Computed values

Sc2TiGe (space group Cmcm)
functional: DFT-PBEsol
remark: doubtful: it relaxed to a cell whose proportions differ from the given one's by over 8%
electronic density of states near the Fermi level (within about 0.2 eV): 1.186 states/eV per atom
spin polarisation of the electronic states near the Fermi level: -31.44 %
Voigt–Reuss–Hill shear modulus: 32.67 GPa
aggregate Young's modulus Y (VRH): 87.49 GPa
maximum local spin moment: 0.689 μB
VRH Poisson's ratio: 0.339

cubic MgTi<sub>3</sub>C (magnesium titanium carbide) (space group Pm-3m)
functional: DFT-PBEsol
electronic density of states near the Fermi level (within about 0.2 eV): 0.592 states/eV per atom